HSE06 hybrid DFT predicts that a (100)-oriented tetragonal Heusler MnRh2Sb surface (4.1 Å thin film) has a magnetization M of 1.27 μ_B/atom.
r2SCAN meta-GGA gives a (110)-oriented fcc Ni surface (3.7 Å thin film) a magnetization M of 0.78 μ_B/atom.
r2SCAN meta-GGA gives a (0001) thin film of CoNi3Cu2 (film thickness ~12 Å) a magnetization M of 0.57 μ_B/atom.
MS0 gives a freestanding sheet of CdI2-type VBr2 (space group P-3m1, trigonal) (4-layer stack) (remark: not the ground state) a magnetization M of 1.00 μ_B/atom.
r2SCAN meta-GGA predicts that a (110)-oriented Sc4FeGa3 surface (space group P4/mmm, tetragonal) (6.8 Å thin film) has a magnetization M of 0.07 μ_B/atom.
HSE06 hybrid DFT predicts that a (010)-oriented LaNiO3 surface (space group C2/c, monoclinic) (5.4 Å thin film) has a magnetization M of 0.20 μ_B/atom.
DFT-LDA predicts that a (001)-oriented oP10-CrB4 surface (8.5 Å thin film) has a magnetization M of 0.09 μ_B/atom.
r2SCAN meta-GGA predicts that a (001) thin film of FeF2 (roughly 10 Å in thickness, outermost F sites occupied by Br) has a magnetization M of 1.33 μ_B/atom.
DFT (PBEsol) predicts that a (100)-oriented Pt2PdNi6 surface (space group P42/mnm, tetragonal) (3.8 Å thin film) has a magnetization M of 0.68 μ_B/atom.
AM05 predicts that TiCoNiCu (space group P4mm) has a magnetization M of 0.02 μ_B/atom.
vdW-DF gives MgCoO3 (space group R-3, rhombohedral) a magnetization M of 0.20 μ_B/atom.
N12 gives a (100)-oriented Pt2Ni surface (space group I4/mmm, tetragonal) (5.4 Å thin film) a magnetization M of 0.42 μ_B/atom.
DFT (PBEsol) gives MnCrIr6 (space group P-6m2, hexagonal) a magnetization M of 0.27 μ_B/atom.
DFT (PBEsol) gives FeCo4Ni2Pd (space group Pm, monoclinic) a magnetization M of 1.35 μ_B/atom.
rev-vdW-DF2 predicts that CoTeO3 (space group Pnma, orthorhombic) (remark: not the ground state) has a magnetization M of 0.60 μ_B/atom.
DFT (PBEsol) gives a (100)-oriented UFe2Si2 surface (space group I4/mmm, tetragonal) (7.8 Å thin film) (remark: doubtful) a magnetization M of 0.08 μ_B/atom.